First-principles data

1. gas-phase reaction Si(CH3)3(N(CH3)2) + SiH3NHSiH3 → Si(CH3)3(N(SiH3)2) + HN(CH3)2, second reactant: a molecular model of an imide bridge; surface modeled: silicon nitride: ωB97M-V//ωB97X-D3(BJ) (remark: not checked against measurements) enthalpy of activation at 298 K (singlet pathway, from separated reactants) 99.0 kJ/mol
2. gas-phase reaction SnMe3Et → SnHMe3 + C2H4: ωB97M-V//PBE0-D3(BJ) (remark: not checked against measurements) enthalpy of activation at 298 K (one step) 330.6 kJ/mol, single-step Gibbs free energy barrier at 298 K and 1 bar 334 kJ/mol, single-step Gibbs free energy barrier at 500 K and 1 bar 334 kJ/mol, single-step Gibbs free energy barrier at 700 K and 1 bar 335 kJ/mol
3. the gas-phase reaction Al(CH3)ClI → AlCl + CH3I: r²SCAN-D4//PBE0-D3(BJ) (remark: the same calculation in ωB97M-V missed its lab check on main-group barriers; the program warned about an electronic state) activation enthalpy at 298 K (one step) 376.3 kJ/mol
4. protonolysis reaction TaF5(g) + N2H4(g) → Ta(NH2NH)F4(g) + HF(g): ωB97M-V//ωB97X-D3(BJ) (remark: this method missed its lab check on activation energies; the saddle lies below the separated products) enthalpy of activation at 298 K (singlet pathway, from separated reactants) 13.0 kJ/mol
5. gas-phase reaction As(NHtBu)3 → As(NH2)(NHtBu)2 + Me2C=CH2: PBE0-D3(BJ) (remark: not checked against measurements) enthalpy of activation at 298 K (one step) 270.8 kJ/mol, ΔS‡ (298 K, 1 bar), one step 5 J/(mol K)
6. the gas-phase reaction InMe2(nBu) → InHMe2 + C4H8, C4H8: 1-butene: ωB97M-V//PBE0-D3(BJ) (remark: not checked against measurements) enthalpy of activation at 298 K (one step) 141.7 kJ/mol, single-step Gibbs free energy barrier at 298 K and 1 bar 148 kJ/mol, single-step Gibbs free energy barrier at 500 K and 1 bar 151 kJ/mol, single-step Gibbs free energy barrier at 700 K and 1 bar 154 kJ/mol
7. gas-phase reaction C6H5NH2 + SiF(OSiH3)3 → HF + Si(OSiH3)3(NHC6H5), second reactant: a molecular model of a fluoride; surface modeled: silica: r²SCAN-D4//ωB97X-D3(BJ) (remark: not checked against measurements) enthalpy of activation at 298 K (singlet pathway, from separated reactants) 91.5 kJ/mol
8. gas-phase reaction Sn(vinyl)4 → SnH(vinyl)3 + C2H2: ωB97M-V//PBE0-D3(BJ) (remark: not checked against measurements) enthalpy of activation at 298 K (one step) 335.6 kJ/mol, single-step Gibbs free energy barrier at 298 K and 1 bar 335 kJ/mol, single-step Gibbs free energy barrier at 500 K and 1 bar 334 kJ/mol, single-step Gibbs free energy barrier at 700 K and 1 bar 333 kJ/mol
9. gas-phase reaction Ga(OMe)3 + H2O → Ga(OH)(OMe)2 + MeOH: r²SCAN-D4//PBE0-D3(BJ) (remark: not checked against measurements; the saddle lies below the separated products; the reactants first form a complex; the barrier from the reactants' complex may be much higher) HTS − ΣH(separated reactants) at 298 K, one step -48.2 kJ/mol
10. gas-phase reaction Al(C2H5)2(dmap) → AlH(C2H5)(dmap) + C2H4, dmap: 1-dimethylamino-2-propoxide: rev-vdW-DF2//PBE0-D3(BJ) (remark: the same calculation in ωB97M-V missed its lab check on main-group barriers) activation enthalpy at 298 K (one step) 178.8 kJ/mol
11. vapor-phase conversion of Pt(CH3)2(CO) into PtH(CH3)2(NH2)(CO) via NH3 oxidative addition: PBE0-D3(BJ)//ωB97X-D3(BJ) (remark: the same calculation in ωB97M-V missed its lab check on activation energies) enthalpy of activation at 298 K (singlet pathway, from separated reactants) 92.9 kJ/mol
12. gas-phase reaction ZnH(OMe) → ZnH2 + HCHO: ωB97M(2)//PBE0-D3(BJ) (remark: not checked against measurements) enthalpy of activation at 298 K (one step) 156.3 kJ/mol
13. the gas-phase ligand exchange RhCl3 + Si2H6 → RhHCl2 + SiH3SiH2Cl: CCSD(T)//ωB97X-D3(BJ) (remark: not checked against measurements; a ground state's spin is unsure; its basis overbinds saddles with such heavy atoms, so the barrier is probably too low) activation enthalpy at 298 K relative to the separated reactants on the triplet surface -59.4 kJ/mol
14. gas-phase reaction ZnMe(nBu) → ZnHMe + C4H8, C4H8: 1-butene: ωB97M(2)//PBE0-D3(BJ) (remark: not checked against measurements) enthalpy of activation at 298 K (one step) 181.4 kJ/mol
15. gas-phase reaction CoCp(CO)2 + Si(CH3)(OSiH3)3 → Co(CH3)(CO)2 + Si(OSiH3)3(cyclo[CHCHCHCHCH]), second reactant: a molecular model of a methyl; surface modeled: a low-k organosilicate: PW6B95-D3(BJ)//ωB97X-D3(BJ) (remark: not checked against measurements) activation enthalpy at 298 K relative to the separated reactants on the triplet surface 237.0 kJ/mol
16. the gas-phase reaction Bi(OiPr)3 + H2O → Bi(OH)(OiPr)2 + iPrOH: CCSD(T)//PBE0-D3(BJ) (remark: not checked against measurements; the barrier from the reactants' complex may be much higher) HTS − ΣH(separated reactants) at 298 K, one step 21.8 kJ/mol
17. gas-phase reaction Al(CH3CH(CH2)CH3)2(N(CH3)2) → Al(CH3CH(CH2)CH2)(CH3CH(CH2)CH3) + HN(CH3)2: rev-vdW-DF2//PBE0-D3(BJ) (remark: the same calculation in ωB97M-V missed its lab check on main-group barriers; the saddle lies below the separated products) activation enthalpy at 298 K (one step) 146.7 kJ/mol
18. gas-phase reaction HfCp2Cl2 + SiH(NH2)3 → HfHCp2Cl + SiCl(NH2)3, second reactant: a molecular model of a hydride on nitride; surface modeled: silicon nitride: ωB97M-V//ωB97X-D3(BJ) (remark: not checked against measurements) enthalpy of activation at 298 K (singlet pathway, from separated reactants) 76.4 kJ/mol
19. Ga(CH3)3 + SiHCl3 → Ga(SiCl3)(CH3)2 + CH4 (silylation, gas phase): PBE0-D3(BJ)//ωB97X-D3(BJ) (remark: not checked against measurements) enthalpy of activation at 298 K (singlet pathway, from separated reactants) 106.2 kJ/mol
20. the gas-phase reaction S(NEt2)2 → S(NHEt)(NEt2) + C2H4: ωB97M(2)//PBE0-D3(BJ) (remark: not checked against measurements) enthalpy of activation at 298 K (one step) 280.5 kJ/mol
21. gas-phase reaction CH3C(CH2)OH → CH3CCH + H2O: rev-vdW-DF2//PBE0-D3(BJ) (remark: the same calculation in ωB97M-V missed its lab check on main-group barriers) activation enthalpy at 298 K (one step) 306.5 kJ/mol
22. protonolysis reaction SiCl4(g) + CH3CH(CH3)OH(g) → SiCl3OCH(CH3)2(g) + HCl(g): r²SCAN-D4//ωB97X-D3(BJ) (remark: the same calculation in ωB97M-V missed its lab check on activation energies; part of the path wasn't followed, so the barrier may be higher) enthalpy of activation at 298 K (singlet pathway, from separated reactants) 47.0 kJ/mol
23. gas-phase reaction Al(OtBu)3 + H2O → Al(OH)(OtBu)2 + tBuOH: ωB97M(2)//PBE0-D3(BJ) (remark: not checked against measurements; the saddle lies below the separated products; the reactants first form a complex; the barrier from the reactants' complex may be much higher) HTS − ΣH(separated reactants) at 298 K, one step -57.8 kJ/mol
24. the gas-phase protolysis Ir(MeCp)(cod) + CH3OH → Ir(CH3O)(cod) + MeCpH, MeCpH: 1-methylcyclopentadiene, cod: 1,5-cyclooctadiene: PBE0-D3(BJ)//ωB97X-D3(BJ) (remark: the same calculation in ωB97M-V missed its lab check on activation energies; the saddle lies below the separated products; part of the path wasn't followed, so the barrier may be higher) enthalpy of activation at 298 K (singlet pathway, from separated reactants) 98.7 kJ/mol
25. the gas-phase ligand exchange ScCl3 + SiH2I2 → ScCl2I + SiH2ClI: CCSD(T)//ωB97X-D3(BJ) (remark: not checked against measurements; its basis overbinds saddles with such heavy atoms, so the barrier is probably too low) enthalpy of activation at 298 K (singlet pathway, from separated reactants) 7.5 kJ/mol
26. gas-phase reaction WF6 + cyclo[OSiH2OSiH2OSiH2] → W(OSiH2OSiH2OSiH2F)F5, second reactant: a molecular model of a siloxane ring of three Si; surface modeled: silica: PBE0-D3(BJ)//ωB97X-D3(BJ) (remark: not checked against measurements; part of the path wasn't followed, so the barrier may be higher) enthalpy of activation at 298 K (singlet pathway, from separated reactants) 75.2 kJ/mol
27. Al(CH2)(CH3)2 + H2O abstraction channel of the gas-phase Al(CH3)3 + OH reaction: ωB97M-V//ωB97X-D3(BJ) (remark: this method missed its lab check on activation energies; the saddle lies below the separated products) ΔH‡(298 K) relative to separated reactants on the doublet surface -102.6 kJ/mol
28. metathesis reaction WF6 + Si2H6 → WHF5 + SiH3SiH2F in the gas phase: CCSD(T)//ωB97X-D3(BJ) (remark: not checked against measurements; its basis overbinds saddles with such heavy atoms, so the barrier is probably too low) enthalpy of activation at 298 K (singlet pathway, from separated reactants) 109.5 kJ/mol
29. gas-phase reaction Mg(NHMe)2 → MgH(NHMe) + HN=CH2: ωB97M-V//PBE0-D3(BJ) (remark: not checked against measurements; the saddle lies below the separated products) enthalpy of activation at 298 K (one step) 132.1 kJ/mol, single-step Gibbs free energy barrier at 298 K and 1 bar 135 kJ/mol, single-step Gibbs free energy barrier at 500 K and 1 bar 137 kJ/mol, single-step Gibbs free energy barrier at 700 K and 1 bar 138 kJ/mol
30. gas-phase reaction WCl5 + Si(OOH)(OSiH3)3 → W(OOSi(OSiH3)3)Cl4 + HCl, second reactant: a molecular model of a hydroperoxide; surface modeled: silica: PW6B95-D3(BJ)//ωB97X-D3(BJ) (remark: not checked against measurements; strong spin-orbit coupling is left out) ΔH‡(298 K) relative to separated reactants on the doublet surface 3.3 kJ/mol
31. gas-phase reaction Ta(CH3)3Cl2 → Ta(CH2)(CH3)Cl2 + CH4: optB88-vdW//PBE0-D3(BJ) (remark: the same calculation in ωB97M-V missed its lab check on main-group barriers) activation enthalpy at 298 K (one step) 148.9 kJ/mol
32. the gas-phase reaction Mo(CH2CHCH2)4 → Mo(CH2CHCH2)2(CH2CHCH) + CH3CHCH2: RPBE//PBE0-D3(BJ) (remark: the same calculation in ωB97M-V missed its lab check on main-group barriers) activation enthalpy at 298 K (one step) 213.4 kJ/mol